Simulation summary

Task: estimate the r2SCAN result for a (001)-oriented Ta3Ru2Hg2 surface (I4/mmm).
Answer: work function φ 4.12 eV

Task: estimate the r2SCAN result for the (100) surface of Rh2HfIn (I4/mmm).
Answer: work function φ 4.24 eV

Task: estimate the r2SCAN+rVV10 result for the (011) surface of HoErOs2B4 (P21/m).
Answer: work function φ 2.65 eV

Q: What does vdW-DF-cx give for a (0001)-oriented ScTe2 surface (P-3m1)?
A: The work function φ is 5.69 eV.

Task: estimate the r2SCAN result for a (010)-oriented La2OsPtAl2 surface (Pmc21).
Answer: work function φ 2.70 eV

Task: estimate the r2SCAN+rVV10 result for a (10-12)-oriented GeSiTe3 surface (P-31m).
Answer: work function φ 4.84 eV

Task: estimate the r2SCAN result for a (20-21)-oriented OsIr3 surface (P63/mmc).
Answer: work function φ 5.45 eV

Task: estimate the r2SCAN result for a (0001)-oriented PbAl2S3 surface (P-3m1).
Answer: work function φ 7.55 eV